DFT results

| Crystal | Theory | Remark | Shortest Ge–H bond length, charge state 0 [Å] | Atomic charge of Ge by Bader partitioning, total charge 0 [e] | Shortest H–Ge bond length, charge state 0 [Å] | Atomic charge of H by Bader partitioning, total charge 0 [e] | net spin polarization N_↑ − N_↓ in the -1 charge state [μB] | Shortest Ge–N bond length, charge state -1 [Å] |
|---|---|---|---|---|---|---|---|---|
| Ge_B–H_ad complex in free-standing monolayer h-BN | DFT-HSE06 | such sites, shapes and spins missed their lab check | 1.53 | 2.06 | 1.53 | -0.34 | 1 | 1.99 |